DFT results

DFT-HSE06 run on KBeH3 in No. 12 finished: net magnetic moment μ = 0.00 μB per atom
DFT-r2SCAN run on CsSmPb in P4/nmm finished: enthalpy of formation = -0.46 eV/atom
DFT-r2SCAN run on Sc2Mn3Si in No. 194 finished: net magnetic moment μ = 0.47 μB per atom
DFT-r2SCAN run on CuGe4P3 in No. 20 finished: enthalpy of formation = -0.09 eV/atom
DFT-r2SCAN run on NbTcO4 in P-421m finished: net magnetic moment μ = 0.00 μB per atom
DFT-r2SCAN run on Ni2F7 in No. 139 finished: largest local moment = 0.63 Bohr magnetons, μ_0M_s = 0.11 T, unsigned degree of spin polarisation at EF = 58 %, E(lowest non-FM order) − E(FM) = 1 meV per magnetic atom
G0W0@r2SCAN run on Na2TiS3 in No. 12, start: r²SCAN finished: minimum direct G0W0 band gap (r2SCAN starting point) = 2.42 eV, G₀W₀/r²SCAN gap difference Eg(direct) − Eg(fundamental) = 0.22 eV
DFT-r2SCAN run on Y2C2Te in C2/m finished: atomic volume = 19.9 A^3/atom
DFT-HSE06 run on Fe3VO6 in No. 33 finished: largest local moment = 3.91 Bohr magnetons, μ_0M_s = 0.33 T
DFT-r2SCAN run on Li2Zr2CN2 in No. 166 finished: atomic volume = 11.0 A^3/atom
r2SCAN+U run on FrRbV2F6 in No. 225 finished: largest local moment = 2.32 Bohr magnetons, μ_0M_s = 0.00 T, E(lowest non-FM order) − E(FM) = -26 meV per magnetic atom
r2SCAN linear response run on Ba2CrOsO6 in No. 187 finished: width of the magnon spectrum calculated by linear response = 240 meV, Curie-Weiss temperature from linear response = -925 K, spin-wave speed c from linear-response exchange parameters = 66.0 km/s